HfNbMo in Imma | r2SCAN meta-GGA | Drude plasma energy ħΩ_p: 4.59 eV | square root of the mean-square Fermi velocity: 3.92 ×10⁵ m/s | λ × ρ0: 10.5 ×10⁻¹⁶ Ω m² | minimum plasma frequency: 4.32 eV | maximum plasma frequency: 5.06 eV | ρλ product along the best axis: 9.08 ×10⁻¹⁶ Ω m²
Ni2Ta11Se8 in Pnnm | r2SCAN meta-GGA | Drude plasma energy ħΩ_p: 1.88 eV | square root of the mean-square Fermi velocity: 2.05 ×10⁵ m/s | λ × ρ0: 33.1 ×10⁻¹⁶ Ω m² | minimum plasma frequency: 0.97 eV | maximum plasma frequency: 2.94 eV | ρλ product along the best axis: 14.7 ×10⁻¹⁶ Ω m²